When Tl2CoBr2F2 (C2/m) is calculated with r2SCAN+U+rVV10, the occupation n_4p per Br atom is 5.5, the DOS-weighted average of E − E_VBM over occupied Br 4p states is -1.88 eV, the occupation n_2p per F atom is 5.6 and the DOS-weighted average of E − E_VBM over occupied F 2p states is -3.82 eV.
When BaSb2F8 (C2/m) is calculated with r2SCAN+rVV10, the computed minimum vertical band gap in the presence of SOC is 5.35 eV.
When Sr3Pd2Pt2Ga4 (P-3m1) is calculated with r²SCAN, the worst-axis resistivity scaling figure of merit ρ_0 × λ is 22.8 ×10⁻¹⁶ Ω m².
We ran r2SCAN+rVV10 on MgAl2H8 (P-3m1) and found that its VB1–VB2 splitting is 0.00 eV.
When LiClF (P-1) is calculated with r2SCAN+rVV10, the density-of-states mass m_d* for holes is 16 m_e, the N_V (300 K) is 1.5e+21 cm⁻³ and the VB1–VB2 splitting is 0.10 eV.
We ran r²SCAN on Pd7CuAg4 (P-3m1) and found that its principal EFG component V_zz at the Cu site is -1.74 ×10²¹ V/m², its quadrupole asymmetry parameter for copper is 0.00, its size of the Cu NMR quadrupolar coupling C_Q is 9.24 MHz and its max. NQR freq. (Cu) is 4.62 MHz.
When Sr2MgPd4Ge3 (P-4m2) is calculated with r²SCAN, the volume-normalized absorption cross section of a small nanosphere in water (400–700 nm) is 33 μm²/μm³ and the volume-normalized absorption cross section of a small nanosphere in water (700–1350 nm) is 6.2 μm²/μm³.
We ran r²SCAN on Mg2IrZn3 (R-3m) and found that its nearest-neighbour Zn–Zn distance is 2.53 Å, its first-neighbor distance r(Ir–Zn) is 2.57 Å and its first-neighbor distance r(Mg–Zn) is 2.93 Å.